O vacancy with 2 added H near the interface of Al₂O₃ on Ga-terminated GaAs(001), 0.1 Å into the amorphous Al2O3 from interface 1, the upper cation-terminated (001) face of GaAs against Al2O3
functional: HSE06
remark: one site in one model; the passivant doesn't stay bonded at the defect; includes a wider rearrangement of the stack; this method missed its lab check
trap energy E_T − E_V for the +4/+2 transition, with respect to the GaAs valence band: 0.37 eV